{"formula": "amorphous In-Ga-Zn oxide (In:Ga:Zn = 4:1:1)", "case": "In atom (bonded to 5 O; 3.93 Å from the defect) at an O vacancy holding one H (charge +1; as H on metal; the missing O was bonded to 4 In; nearest metals In at 2.0 Å, In at 2.1 Å, In at 2.2 Å, In at 2.8 Å and In at 3.7 Å)", "xc": "r2SCAN", "remark": "not checked against measurements; a learned potential made the glass; without the cell's charged background, about 0.2 eV higher per unit of positive charge; with the core hole its sign may differ", "initial-state In 1s core-level binding energy shift relative to the In average in the defect-free film [eV]": 0.52, "In 1s binding energy shift in the initial-state approximation, relative to the same atom without the defect [eV]": -0.01}
{"formula": "GaAs (gallium arsenide)", "sg": "F-43m", "case": "(111)[11-2] shear at a constant hydrostatic pressure of 8 GPa, other stress components relaxed, stress and strain relative to the hydrostatic state", "xc": "r2SCAN", "strain along the plane normal under 21% shear [%]": -0.1, "strain along the plane normal under 24.5% shear [%]": -0.3, "strain along the plane normal under 28% shear [%]": -0.6, "strain along the plane normal under 31.5% shear [%]": -1.0, "strain along the plane normal under 35% shear [%]": -1.4}
{"formula": "pristine RuAl(110)", "case": "surface Al atom (bonded to 6 Ru and 3 Al, and to F of the adsorbate; level with the adsorbate-free surface's top heavy atom) beside reacted SiF4 (split into F3Si (on Ru) and F (on Al and Ru)), surface concentration Γ = 1.00 nm⁻²", "xc": "RPBE ΔSCF on r2SCAN+rVV10 geometries", "remark": "its lab check passed, but had no case like this; its calibration, in a metal, may not carry over; other products may be lower", "Fermi-referenced Al 2p3/2 XPS binding energy calibrated to a single measured peak [eV]": 72.46}
{"formula": "the reaction H2O* + O* → 2 OH* on Cu(111)", "xc": "r2SCAN+rVV10//rev-vdW-DF2", "remark": "the same calculation in rev-vdW-DF2 missed its lab check; a lower minimum lies just before the saddle; the top lies below the separated reactants or products", "barrier height from the separately adsorbed reactants [eV]": -0.10}
{"formula": "fragmentation of surface-bound COH into surface-bound OH and a carbon adatom on the silicon-terminated (011) face of MnP-type RhSi (axes chosen so that b < a < c)", "xc": "rev-vdW-DF2", "breaking C-O bond distance at the TS [Å]": 1.86, "magnitude of the TS imaginary frequency with the slab atoms held fixed [cm⁻¹]": 270, "net Bader charge of the adsorbate at the transition state [e]": -1.54, "zero-point energy contribution to the forward activation barrier [eV]": -0.06}
{"formula": "vapor-phase Ta(SH)3 splitting into neutral Ta(SH)2 and SH fragments", "xc": "CCSD(T)//ωB97X-D3(BJ)", "remark": "not checked against measurements; a ground state's spin is unsure; the neutral has a lower form", "bond dissociation energy at 0 K [eV]": 3.87}
{"formula": "hydrogen interstitial defect in a-In-Zn-O, In/Zn = 1/2", "case": "156-atom model no. 6", "xc": "DD-PBE0 + transition-state theory with r2SCAN prefactors", "remark": "a learned potential made the glass; the activation energy is too high, to judge by measurements", "activation energy of diffusion for the defect in the +1 charge state, 100–400 °C [eV]": 1.25, "log10 of the diffusion pre-exponential factor D0 in cm²/s, charge state +1, 100 to 400 °C": -0.6}
{"formula": "w-AlN with 8.33% As on the anion sublattice", "case": "no applied stress or strain, modeled with an Al48N44As4 cell", "xc": "LDA", "remark": "the same calculation in HSE06 missed its lab check", "calculated E_gap (counting any defect levels) [eV]": 3.17}
{"formula": "polar orthorhombic (Pca21) Hf0.5Zr0.5O2 with Zn on 6.25% of the cation sites and compensating vacancies on 3.12% of the O sites", "case": "unstressed, one Hf15Zr15Zn2O62 special quasi-random structure, single-domain, long axis labelled 1, positive 3 along the polarization relative to the fluorite parent phase", "xc": "r2SCAN", "remark": "not checked against measurements", "elastic constant C11 [GPa]": 332, "elastic constant C22 [GPa]": 374, "elastic constant C33 [GPa]": 388, "elastic constant C23 [GPa]": 128, "elastic constant C13 [GPa]": 103, "elastic constant C12 [GPa]": 131}
{"formula": "HF adsorbed on clean Ge(100)-p(2×2) with tilted dimers, 1.6 molecules nm⁻²", "case": "reaction HF(g) → HF(surface, split or whole), cell area 1.28 nm²", "xc": "r2SCAN+rVV10", "remark": "this method missed its lab check on metals", "mean reaction energy between zero coverage and this coverage [eV]": -1.67, "mean energy of reaction for raising the coverage from 0.8 per nm² to this value [eV]": -1.69}
{"formula": "InGaZnO4 (indium gallium zinc oxide)", "sg": "P2/m", "case": "Ga interstitial, ordered-cation model, N↑ − N↓ equivalent to 1 μB at q = +2 and 0 μB at q = +1, q = +1 not in its lowest-energy configuration but a metastable one", "xc": "HISS", "remark": "one charge is never the lowest (negative U); the same atoms are lower as another defect; such values missed their lab check", "Franck-Condon photoionization energy for electron release from charge +1 [eV]": 1.81, "classical (Franck-Condon) emission energy for radiative hole capture at charge +1 [eV]": 2.23}
{"formula": "tetragonal (P42/nmc) HfO2 with Gd on 3.12% of the cation sites and Nb on 3.12% of the cation sites", "case": "stress-free, one quasi-random Hf30GdNbO64 cell", "xc": "r2SCAN", "remark": "not checked against measurements", "smallest of the three pseudocubic lattice parameters [Å]": 5.068, "intermediate pseudo-cubic cell parameter [Å]": 5.074, "longest pseudocubic lattice constant [Å]": 5.217}
{"formula": "anatase TiO2", "sg": "I41/amd", "case": "B migration by the interstitial mechanism, path: the lowest for long-range travel, charge +3", "xc": "HSE06", "remark": "not checked against measurements", "lowest eigenvalue of the saddle-point elastic dipole tensor relative to the orientation-averaged ground state (positive for lattice expansion) [eV]": 2.1, "middle eigenvalue of ΔP = P_saddle − ⟨P_ground state⟩, with ⟨ ⟩ the average over orientations (positive for lattice expansion) [eV]": 4.2, "largest principal value of the saddle-point elastic dipole tensor relative to the orientationally averaged ground-state dipole tensor (positive for lattice expansion) [eV]": 4.9}
{"formula": "In2O3 in the amorphous state", "case": "In atom (bonded to 6 O at 2.11 to 2.56 Å), no defects, quench #1", "xc": "HSE06 on r2SCAN geometries", "remark": "such values missed their lab check, which had only other elements; a learned potential made the glass", "QCC C_Q for In-115 [MHz]": -221}
{"formula": "ligand substitution [Ni(H2O)6]²⁺ + C4H4O4²⁻ ⇄ [Ni(C4H4O4)(H2O)5]⁰ + H2O in aqueous medium", "case": "ligand, in any protonation state: succinate", "xc": "LC-ωPBE-D3(BJ)/SMD//B3LYP-D4 with no outer waters", "remark": "the same calculation in ωB97M-V/SMD missed its lab check; the method's mean absolute error on like measurements is 8.8 log units", "log stability constant (log₁₀ K) at 25 °C": 13.2}
{"formula": "α-quartz SiO2", "sg": "P3221", "case": "F on O's site next to a vacancy of Si, charge -3, atom: O with 1 Si at 1.54 Å, 1.8 Å from the defect", "xc": "r2SCAN", "ground-state q_Bader(O) [e]": -1.54, "O Bader charge variation ΔQ with respect to the perfect lattice [e]": 0.08}
{"formula": "Ca and Zr co-doped wurtzite Al0.75Sc0.25N (8.33% and 8.33% of cation sites, respectively)", "case": "fully relaxed Al28Sc12Zr4Ca4N48 supercell, one special quasi-random structure", "xc": "r2SCAN+rVV10", "remark": "this method missed its lab check", "electronic dielectric constant in the basal plane": 5.22, "high-frequency dielectric constant parallel to the c axis": 5.46}
{"formula": "clean TiN(100) versus amorphous Al2O3 with a surface OH density of 7.2 per nm²", "case": "initial uptake of WF6 after the inhibitor acetic acid (100 Pa; a layer with a one-molecule gap in each cell wherever it stays), 10 Pa precursor partial pressure", "xc": "transition-state theory on r2SCAN+rVV10 (no better than guessing on published processes)", "remark": "this method missed its lab check on sticking probabilities; first steps on ideal surfaces, not a film's selectivity; one patch of a glass that a learned potential made; the limits are for a further step that takes 1 s or no time; the slab has a lower form; this approach missed its lab check on selectivity; uptake on TiN(100) is rough", "lower bound on log₁₀(r_TiN(100)/r_Al2O3) at 250 °C": 6.8, "upper-bound log10 uptake-rate ratio TiN(100)/Al2O3 at 250 °C": 15.8}
{"formula": "an adlayer of atomic C on Co/Si-terminated CoSi2(110)", "case": "1.21 nm² cell", "xc": "rev-vdW-DF2", "remark": "not checked against measurements; the surface itself rearranges; may be far too high, as forms that rebuild the surface were set aside", "mean formation energy per adsorbate at 7.4 per nm², against CH4(g) and H2(g) [eV]": 2.48, "mean formation energy per adsorbate at 8.2 per nm², against CH4(g) and H2(g) [eV]": 2.51}
{"formula": "gas-phase reaction Cu(NMe2) → CuH + MeN=CH2", "xc": "transition-state theory on PBE0-D3(BJ)", "remark": "not checked against measurements", "log10 of the HPL rate constant k∞ in s⁻¹ at 200 °C": -2.3, "log10 of the HPL rate constant k∞ in s⁻¹ at 300 °C": 0.5, "log10 of the HPL rate constant k∞ in s⁻¹ at 400 °C": 2.4}
{"formula": "the reactant complex of the gas-phase ligand exchange AlF3 + SiH2Cl2 → AlHF2 + SiHCl2F", "case": "singlet", "xc": "ωB97X-D3(BJ)", "Al–F separation for the bond that undergoes scission in the reaction [Å]": 1.67, "MBO of the Al–F bond that breaks in the reaction": 0.97, "Si–H separation for the bond that undergoes scission in the reaction [Å]": 1.46, "MBO of the Si–H bond that breaks in the reaction": 0.95, "Al-H bond distance (bond that forms during the reaction) [Å]": 3.54, "Mayer bond order of the Al–H bond formed in the reaction": 0.00}
{"formula": "a-Si3N4 surface bearing 4.3 NH2 groups and 4.3 NH groups per nm²", "case": "reaction N-H* + Mo(PhEt)2 → N-Mo(PhEt)(PhEt·H)* (Mo(PhEt)2 = bis(ethylbenzene)molybdenum), in-plane cell area 1.16 nm², pressure of the gas 10 Pa", "xc": "transition-state theory on ωB97M-V//r2SCAN+rVV10", "remark": "r2SCAN+rVV10 missed its lab check on sticking probabilities; a lower path may exist; a structure isn't fully relaxed; crowded by its periodic images; its edge-sharing tetrahedra may be unusually reactive; one patch of a glass that a learned potential made; the product can fall back, so it assumes a further step that takes 1 s; the slab has a lower form; with estimated vibrations", "base-10 logarithm of the per-site net rate in s⁻¹ at 150 °C, assuming no competing reactions": -19.0, "base-10 logarithm of the per-site net rate in s⁻¹ at 250 °C, assuming no competing reactions": -18.4, "base-10 logarithm of the per-site net rate in s⁻¹ at 350 °C, assuming no competing reactions": -18.0, "base-10 logarithm of the per-site net rate in s⁻¹ at 450 °C, assuming no competing reactions": -17.7}
{"formula": "Ti(C2H5)Br3/Al3Ti(110) (Al-terminated)", "xc": "rev-vdW-DF2", "shortest bond between an Ti atom of the adsorbate and an Ti atom of the surface [Å]": 2.76, "shortest Ti-Al distance (adsorbate Ti, surface Al) [Å]": 2.77, "shortest Br-Al distance (adsorbate Br, surface Al) [Å]": 2.50, "shortest C-Al distance (adsorbate C, surface Al) [Å]": 2.15, "longest intra-adsorbate Ti-Br bond length [Å]": 2.65, "adsorbate Ti–C bond length [Å]": 2.40}
{"formula": "monoclinic HfO2", "case": "defect pair of an O vacancy and Al on the Hf site, net charge -1, at the O lattice position having 4 Hf atoms 2.14 to 2.25 Å away", "xc": "r2SCAN", "remark": "the vacancy's electrons may be shared out unevenly", "q_Bader(O) for one atom 3.0 Å from the defect center (higher of 2 distinct values at this distance) [e]": -1.30, "net Bader charge of one oxygen atom located 3.1 Å from the centre of the defect [e]": -1.30, "net Bader charge of one oxygen atom located 3.3 Å from the centre of the defect [e]": -1.31, "net Bader charge of one hafnium atom located 3.3 Å from the centre of the defect [e]": 2.64, "O Bader charge (mean of 2 atoms, 3.4 Å from defect centre) [e]": -1.37, "net Bader charge of one oxygen atom located 4.2 Å from the centre of the defect [e]": -1.30}
{"formula": "wurtzite Al0.75Sc0.25N doped with Zr (12.5% of cation sites), charge-compensated by cation vacancies (4.17% of cation sites)", "case": "zero stress, single Al28Sc12Zr6N48 SQS, monodomain state", "xc": "HSE06", "remark": "not checked against measurements", "elastic constant C11 [GPa]": 284, "elastic constant C12 [GPa]": 157, "elastic constant C13 [GPa]": 124, "elastic constant C33 [GPa]": 194, "elastic constant C44 [GPa]": 111}
{"formula": "V2N", "sg": "P-31m", "case": "interstitial H, another low site, H next to 6 V and 2 N, 1.96 Å from the nearest ideal V site", "xc": "r2SCAN", "QTAIM atomic charge q(H) [e]": -0.65, "Bader atomic volume of hydrogen [Å3]": 4.3}
{"formula": "wurtzite ZnO doped with 33.3% Cd on the cation sites", "case": "fully relaxed Zn32Cd16O48 supercell, one special quasi-random structure", "xc": "r2SCAN+rVV10", "remark": "the same calculation in HSE06 missed its lab check", "calculated E_gap (counting any defect levels) [eV]": 0.64}
{"formula": "H-covered Si(001)-(2×1) with rebonded SB step edges, apart from the reacting sites", "case": "reaction SiH3* + H* → SiH2* + H2(g) (elimination from an adsorbed fragment; the group's H leaves with the other site's H) at two neighbouring rebonded atoms at a step's foot (Si-SiH3 and Si-H), surface supercell of 4.73 nm²", "xc": "HSE06-D3(BJ)//r2SCAN+rVV10", "remark": "not checked against measurements", "Ea [eV]": 3.03, "Eb,rev referenced to the adsorbed products [eV]": 1.86}
{"formula": "amorphous Al2O3 with 7.2 OH per nm², carrying the product of MoF6 → MoF5* + F* (with one of the surface's O pulled off it and onto the Mo in the product's settled form, so that the unit has no bond to the surface)", "case": "reaction MoOF5* + H2 → MoHF5(OH)*, 1.11 nm² cell, gas at 10 Pa", "xc": "transition-state theory on r2SCAN+rVV10", "remark": "not checked against measurements; one patch of a glass that a learned potential made; the precursor's own reaction is doubtful; the product can fall back, so it assumes a further step that takes 1 s; the slab has a lower form; with estimated vibrations", "base-10 logarithm of the per-site net rate in s⁻¹ at 150 °C, assuming no competing reactions": -26.6, "base-10 logarithm of the per-site net rate in s⁻¹ at 250 °C, assuming no competing reactions": -23.7, "base-10 logarithm of the per-site net rate in s⁻¹ at 350 °C, assuming no competing reactions": -21.8, "base-10 logarithm of the per-site net rate in s⁻¹ at 450 °C, assuming no competing reactions": -20.4}
{"formula": "C2H5* ⟶ CH3CH* + H* dissociation on the mixed Ru/Si-terminated (110) facet of RuSi (CsCl type)", "xc": "optB88-vdW//rev-vdW-DF2", "remark": "the same calculation in rev-vdW-DF2 missed its lab check", "activation barrier relative to the adsorbed reactant [eV]": 0.93}
{"formula": "amorphous indium gallium zinc oxide with an atomic ratio of In:Ga:Zn = 3:1:2", "case": "Ga atom (bonded to 4 O; to 5 O without the defect; 2.21 Å from the defect) at an O vacancy (charge 0; the missing O was bonded to 1 In, 2 Ga and 1 Zn; nearest metals In at 1.7 Å, Ga at 2.0 Å, Zn at 2.1 Å, Ga at 2.2 Å and In at 3.7 Å)", "xc": "r2SCAN", "remark": "not checked against measurements; a learned potential made the glass; it may ionize in a larger cell; with the core hole its sign may differ", "initial-state Ga 1s core-level binding energy shift relative to the Ga average in the defect-free film [eV]": -0.16, "Ga 1s binding energy shift in the initial-state approximation, relative to the same atom without the defect [eV]": 0.03}
{"formula": "an O vacancy in amorphous In-Zn oxide (In:Zn = 2:1)", "case": "168-atom sample no. 2", "xc": "r2SCAN + transition-state theory", "remark": "a learned potential made the glass; not checked against measurements; the highest saddle's energy is only estimated", "activation energy of diffusion for the defect in the +2 charge state, 100–400 °C [eV]": 0.96, "log10 of the diffusion pre-exponential factor D0 in cm²/s, charge state +2, 100 to 400 °C": -1.7}